Simulation summary

We ran r2SCAN+rVV10 on TlAgSbBr6 (space group P-31c) and found that its Sb–Br nearest-neighbor distance is 2.78 Å, its Ag–Br nearest-neighbor distance is 2.81 Å and its Tl–Br nearest-neighbor distance is 3.04 Å.
We ran DFT-r2SCAN on ordered Ta2.5Nb0.5C2 (space group C2/m) and found that its Ta–C nearest-neighbor distance is 2.17 Å and its Nb–C nearest-neighbor distance is 2.22 Å.
We ran r2SCAN+U on K2Pu3O8(TeO3)2 (space group P-1) and found that its Pu–O nearest-neighbor distance is 1.77 Å, its Te–O nearest-neighbor distance is 1.86 Å and its K–O nearest-neighbor distance is 2.75 Å.
When intermetallic SrIn2Ga2 (space group I4/mmm) is calculated with DFT-r2SCAN, the In–Ga nearest-neighbor distance is 2.77 Å and the Sr–In nearest-neighbor distance is 3.62 Å.
When the magnesium vanadium boride MgVB14 (space group Imma) is calculated with DFT-r2SCAN, the nearest-neighbour B–B distance is 1.71 Å, the V–B nearest-neighbor distance is 2.16 Å and the Mg–B nearest-neighbor distance is 2.39 Å.
We ran DFT-r2SCAN on the rubidium lead magnesium fluoride Rb3PbMg2F9 (space group P-3m1) and found that its Mg–F nearest-neighbor distance is 1.98 Å, its Pb–F nearest-neighbor distance is 2.40 Å and its Rb–F nearest-neighbor distance is 2.96 Å.
We ran r2SCAN+rVV10 on the lanthanum manganese indium selenide La2MnInSe5 (space group Cmc21) and found that its Mn–Se nearest-neighbor distance is 2.53 Å, its In–Se nearest-neighbor distance is 2.69 Å and its La–Se nearest-neighbor distance is 3.08 Å.
When intermetallic TiCoNi2 (space group Amm2) is calculated with DFT-r2SCAN, the nearest-neighbour Co–Co distance is 2.41 Å, the Co–Ni nearest-neighbor distance is 2.44 Å, the nearest-neighbour Ni–Ni distance is 2.44 Å, the Ti–Co nearest-neighbor distance is 2.52 Å and the Ti–Ni nearest-neighbor distance is 2.52 Å.